Simulation summary

* Ba2NiH4 [C2/c, monoclinic]: r2SCAN formation energy from the elements -0.51 eV atom⁻¹
* Gd3AgGeS7 [P63]: r2SCAN magnetization 0.32 T
* C5H7N3 [P212121, orthorhombic]: r²SCAN+SOC valence-band spin splitting 0.00 meV, CB spin splitting 0.00 meV
* (NH4)2ZnF4 [P21/c, monoclinic]: r²SCAN+rVV10 m_dh* 3.1 m0, effective valence band density of states (300 K) 1.4e+20 cm^-3, valence-band separation E_v1 − E_v2 0.40 eV